DFT results

At the PBE level, zincblende CdS (at 8 GPa) shows a mean electron mass of 0.13 electron masses. Experimentally, CdS (P63mc) at ambient pressure has an electron mass of 0.204 m_e.
At the WC+SOC level, rock-salt CaSe (Fm-3m) (at 3 GPa) shows a mean electron mass of 0.35 electron masses.
At the PBEsol level, cubic diamond (C) ((001)-plane biaxial strain: -2%) shows a mean electron mass of 0.39 electron masses. In the lab, unstrained C (diamond, Fd-3m) shows an electron mass of 0.386 m_e (single crystal, conductivity, time-resolved cyclotron resonance).
At the PW91 level, cubic BaSnO3 (Pm-3m) (at 5 GPa) shows a mean electron mass of 0.18 electron masses. In the lab, BaSnO3 (cubic perovskite, Pm-3m) shows an electron mass of 0.19 m_e (film, 1.6e+19 carriers per cm³, n-type doped).